Simulation summary

## 3C-silicon carbide (#216), Co_Si, charge +1, no free-carrier scattering, 1e20 defects/cm³
r²SCAN + T-matrix and Boltzmann transport results
remark: this method missed its lab check on dopants that give free carriers; may not be converged in the phonon mesh
lattice thermal conductivity κ_L at room temperature in the mass-only approximation for defect scattering: 310 W m⁻¹ K⁻¹

## an isolated pair of neutral Lu and Au atoms, lowest electronic state found, head-on collision, by centre-of-mass energy
scalar-relativistic ωB97M-V results
remark: not checked against measurements
distance of closest approach at 1000 eV: 0.765 Å
distance of closest approach at 3000 eV: 0.581 Å

## CH2CH(a) → CH2C(a) + H(a) on the Si-terminated (112) face of the tetragonal polymorph of MoSi2
optB88-vdW//rev-vdW-DF2 results
remark: the same calculation in rev-vdW-DF2 missed its lab check; the surface itself rearranges
activation energy from the adsorbed reactant: 1.14 eV

## bare TiN(100) surface, reaction [CH3O]* + Ru(EtCp)2 → EtCp* + [CH3O]Ru(EtCp)* (Ru(EtCp)2 = bis(ethylcyclopentadienyl)ruthenium) at a full inhibitor layer of trimethoxy(phenyl)silane (bound by SiPh(OMe)3 → SiC8H11O2* + CH3O*; 1.1 per nm²), less one molecule per cell,, 1.78 nm² cell
r²SCAN+rVV10 results
remark: an unconfirmed saddle; its electronic state is in doubt
partial charge of the reacting Ti atom at the transition state from Bader analysis: 1.85 e
partial charge of the reacting O atom at the transition state from Bader analysis: -1.19 e
partial charge of the reacting Ru atom at the transition state from Bader analysis: 0.72 e

## gaseous V(O)Me2, name: dimethyloxovanadium
binary-encounter-Bethe (BEB) theory on Hartree-Fock orbitals with an ωB97M-V threshold results
remark: not checked against measurements; Hartree-Fock's electronic state may differ from DFT's
total electron-impact ionization cross section at 70 eV: 10.7 Å²
total electron-impact ionization cross section at 100 eV: 10.6 Å²
total electron-impact ionization cross section at 200 eV: 8.70 Å²
total electron-impact ionization cross section at 500 eV: 5.26 Å²
total electron-impact ionization cross section at 1000 eV: 3.23 Å²

## Hf0.75Zr0.25O2 in space group Pca2₁ (No. 29), stress-free, one quasi-random Hf24Zr8O64 cell, single domain, axis 1 the long one and 3 along the polarization as counted from fluorite
r²SCAN+rVV10 results
clamped-ion term e33^(0): 0.63 C m⁻²
e33^int: -2.09 C m⁻²
C33 (clamped-ion): 447 GPa

## non-crystalline In-Ga oxide of metal composition In:Ga = 1:2, Ga atom (bonded to 4 O; 2.77 Å from the defect) at interstitial H (charge -1; as H on metal; nearest metals Ga at 1.5 Å, Ga at 2.1 Å, In at 2.8 Å, Ga at 2.8 Å and In at 2.9 Å)
r²SCAN results
remark: not checked against measurements; a learned potential made the glass; usually not the lowest form at this charge; without the cell's charged background, about 0.2 eV higher per unit of positive charge; with the core hole its sign may differ
initial-state contribution to the Ga 1s binding energy shift from the average over Ga atoms in the defect-free film: -0.22 eV
Ga 1s binding energy shift in the initial-state approximation, relative to the same atom without the defect: -0.17 eV

## rock salt GaN with B on 4.17% of the cation sites, stress-free, one quasi-random Ga46B2N48 cell
r²SCAN+rVV10 results
remark: this method missed its lab check
ΔE vs. wurtzite (B4): 882.2 meV per formula unit

## Sb_W substitutional defect in amorphous WN, mean over sites
r²SCAN results
remark: not checked against measurements; a learned potential made the glass
site-substitution energy against elemental bulk Sb and W: 2.97 eV

## IGZO (#10), N_O–W_In, Ga and Zn ordered in rows, charge +2, Cs symmetry, atom: the defect's N, with 1 W, 1 Ga and 2 In as neighbours
r²SCAN results
single-atom spring constant k_max along the stiffest direction with all other atoms clamped: 39.0 eV/Å²
middle eigenvalue of the on-site force-constant matrix with all other atoms held fixed: 8.70 eV/Å²
minimum principal value of the onsite force-constant tensor Φ_ii (all other atoms clamped): 7.34 eV/Å²

## tetragonal rutile tin dioxide, As_Sn, charge +1, no free-carrier scattering, 1e20 defects/cm³, averaged over directions
HSE06 (partly with r²SCAN force constants) + T-matrix and Boltzmann transport results
remark: the same calculation in r2SCAN missed its lab check on dopants that give free carriers
lattice thermal conductivity κ_L at room temperature in the mass-only approximation for defect scattering: 45.1 W m⁻¹ K⁻¹

## pristine monoclinic HfO2(-111), C atom (bonded to H and 2 C; one of 3 alike) of intact adsorbed pyridine, coverage 0.76 per nm²
HSE06 ΔSCF on r²SCAN+rVV10 geometries results
remark: its lab check passed, but had no case like this
BE(C 1s) relative to E_vac of the surface prior to adsorption (single-line experimental calibration): 290.97 eV

## elementary step *CH3C(O)2CHC(CH3)O → *acac + *O over Ir(111), acac: acetylacetonate
harmonic transition-state theory on optB88-vdW//rev-vdW-DF2 results
remark: the same calculation in rev-vdW-DF2 missed its lab check on barriers
log10 of the forward rate constant in s⁻¹ at 200 °C: 4.2
log10 of the forward rate constant in s⁻¹ at 300 °C: 5.7
log10 of the forward rate constant in s⁻¹ at 400 °C: 6.7
log10 of the reverse reaction rate per site in s⁻¹ at unit coverages and 300 °C: 3.8

## m-zirconia, Re_Zr, in its lowest form at each charge
DD-r²SCAN results
remark: not checked against measurements
relaxation volume ΔV_rel of the 0 charge state: -0.2 Å3

## gas-phase reaction BH2(OMe) → BH + MeOH
ωB97M(2)//PBE0-D3(BJ) results
remark: not checked against measurements
reaction enthalpy at 298 K: 505.0 kJ/mol

## a 4-atom Sb cluster on Mo(110), lowest form found, unreacted with the surface
r²SCAN+rVV10 results
remark: this method missed its lab check; a much lower form may have been missed
E_b/n relative to isolated adatoms (positive = attractive): -0.23 eV
E_(N−1) + E_1 − E_N (adsorbed clusters and isolated adatom): -0.46 eV
average energy per atom needed to remove all atoms of the cluster from the surface to vacuum as free atoms: 4.63 eV
fragmentation energy, N → 2 + 2 atoms, both fragments adsorbed: -0.47 eV

## the aqueous oxidation of the Ge-Si bond of Ge(GeH3)2(OH)-SiH3 (a cluster model of SiGe) by H2O2, 3 further explicit waters, etchant at 1 mol/L, multistep oxidation
ωB97M-V/SMD//B3LYP-D4 results
remark: this method missed its lab check; ωB97M-V's barriers for Ge and SiGe are far above those from measured etch rates
free energy of activation ΔG_act (25 °C, max. rise from reactants or any prior minimum): 95.6 kJ/mol
base-10 logarithm of the per-bond Eyring rate in s⁻¹ at 25 °C and an etchant concentration of 1 mol L⁻¹: -4.0
per-bond log_10(k_TST/L mol⁻¹ s⁻¹) at 25 °C in the dilute limit: -4.0

## gas-phase dissociation tBu-amd → CH3CNC(CH3)3 + NtBu, parent molecule: the neutral radical of the N,N'-di-tert-butylacetamidinato ligand
PBE0-D3(BJ)//ωB97X-D3(BJ) results
remark: not checked against measurements
bond dissociation energy at 0 K: 3.10 eV

## RuO4 on clean Ru(0001), coverage 0.99 per nm², reacted: split into RuO2 (on Ru) and 2 × O (on Ru), 2 Ru-O bonds opened
rev-vdW-DF2 results
remark: the same calculation in r2SCAN+rVV10 missed its lab check; other products may be lower
energy of reactive adsorption from the gas phase, negative for exothermic adsorption: -5.96 eV

## gas-phase reaction SF3 → SF2 + F
a collision-limit estimate on CCSD(T)//PBE0-D3(BJ) results
remark: not checked against measurements
common logarithm of an upper bound on the high-pressure-limit rate constant in s⁻¹ at 200 °C: -8.6
common logarithm of an upper bound on the high-pressure-limit rate constant in s⁻¹ at 300 °C: -4.3
common logarithm of an upper bound on the high-pressure-limit rate constant in s⁻¹ at 400 °C: -1.3

## N3Nb4 (#139), Cu_i diffusion
optB86b-vdW on r²SCAN geometries results
remark: not checked against measurements; a lower path may be missing
in-plane migration barrier, (001) plane: 3.76 eV
E_m (3D), upper bound: 5.37 eV
solution energy at the highest saddle point, relative to bulk Cu: 6.48 eV

## bare NiAl(110) surface, C atom (bonded to O and Cr; one of 4 alike) of intact adsorbed Cr(CO)6, coverage 1.08 per nm²
RPBE ΔSCF on r²SCAN+rVV10 geometries results
remark: its lab check passed, but had no case like this; at best metastable, as a reacted form is lower
E_B(C 1s) (E_F = 0, calibrated to one experimental line): 286.11 eV

## Sc,Mo-codoped polar orthorhombic ZrO2 (Pca2₁) with 6.25% Sc and 3.12% Mo on the cation sites, stress-free, one quasi-random Zr29Sc2MoO64 cell, single domain, axis 1 the long one and 3 along the polarization as counted from fluorite
HSE results
remark: not checked against measurements
second-order elastic constant C11: 285 GPa
second-order elastic constant C22: 376 GPa
second-order elastic constant C33: 377 GPa
second-order elastic constant C23: 118 GPa
second-order elastic constant C13: 75 GPa
second-order elastic constant C12: 104 GPa

## boron nitride (#216), (111) ISF, under 3% tensile strain along the plane's normal, counting the work against that constant stress
PBEsol on r²SCAN geometries results
remark: not checked against measurements
planar fault energy: 81.4 mJ/m²

## loss of SiH3 from Ta(SiH3)F4 to give TaF4 in the gas phase
ωB97M-V//ωB97X-D3(BJ) results
remark: not checked against measurements
bond dissociation energy at 0 K: 2.32 eV

## copper (#225), Ti_Cu + O_i defect complex, 108-site supercell, 4.12 Å apart, sharing 1 host neighbour, O beside 6 Cu
r²SCAN results
shortest O-Cu interatomic distance: 1.94 Å

## single In-for-Rh substitution 2.3 Å under the mixed Al–Rh termination of RhAl(110)
rev-vdW-DF2 results
remark: metastable, as a structure with a displaced host atom lies over 1 eV lower
In height above the topmost atoms of the clean surface: -2.00 Å
Δr(In) relative to the lattice site: 0.25 Å
closest indium–aluminum contact distance: 2.72 Å
closest indium–rhodium contact distance: 2.76 Å
Bader charge on In: -0.09 e
max. host atom displacement: 0.44 Å

## Al3Pt2 (#164), Vac_Pt
GGA-PBEsol results
remark: the same calculation in r2SCAN missed its lab check on diffusion in compounds
effective formation energy at 300 °C and exact stoichiometry: 1.52 eV

## the reaction SiClI3* → SiI3* + Cl* on Si-terminated CoSi2(111)
harmonic transition-state theory on RPBE//rev-vdW-DF2 results
log10 of the reverse reaction rate per site in s⁻¹ at unit coverages and 300 °C: -1.0
log10 of the reactive sticking coefficient at 300 °C: -16.1

## the aqueous cleavage of the Si-Si bond of SiH2(SiH3)-SiH3 (a cluster model of silicon) by HF with H3O⁺, 3 further explicit waters, etchant at 1 mol/L, its parts already together, direct path with no adduct
ωB97M-V/C-PCM//B3LYP-D4 results
remark: this method missed its lab check
complexation free energy at 25 °C (reactant complex minus separated reactants): 40.8 kJ/mol
relative free energy of the TS (Si-F formation, Si-Si cleavage and 3 H transfers, separated reactants = 0, 25 °C): 159.1 kJ/mol
G(product complex) − G(separated reactants) at 25 °C: -45.6 kJ/mol

## wurtzite AlN (P63mc), interstitial P
HSE results
remark: a lower state may be missing; an unsure finite-size correction; the host's gap may be too narrow; this method missed its lab check
(5+/3+) thermodynamic transition level above the valence band edge: 1.20 eV
(5+/3+) thermodynamic transition level below the conduction band edge: 4.40 eV

## gaseous GaHI2, name: hydridodiiodogallium
ωB97M-V//ωB97X-D3(BJ) results
proportion of Ga 4p character in the extra electron's orbital in the optimised anion structure: 35 %
proportion of I 5p character in the extra electron's orbital in the optimised anion structure: 26 %
proportion of Ga 4s character in the extra electron's orbital in the optimised anion structure: 24 %
proportion of H 1s character in the extra electron's orbital in the optimised anion structure: 8 %
excess-electron MO fraction outside the free atoms' occupied AO shells (optimized anion): 7 %
RMS radius of the excess-electron orbital in the relaxed anion: 2.3 Å